First-principles data

Compound  Space group  Functional  Remark  net magnetization [μB/atom]
Mn3Cd2Te5  R3m  DFT-PBE  not the ground state  1.50